Computed values

optB88-vdW predicts that ZrPtSi (Pnma) (+5.4% shear strain between [001] and [010]) has an energy relative to the unstrained cell of 15.77 meV/atom and a shear stress of 5.560 GPa.